[DFT-HSE06] monoclinic HfO2 [P21/c], La on Hf's site next to interstitial Li, in its lowest form at each charge (remark: not checked against measurements): (+1/0) charge transition level above the VBM = 0.63 eV, pressure coefficient of ε(+1/0) − EV = -9 meV/GPa, ∂(E_CBM − ε(+1/0))/∂P = 9 meV/GPa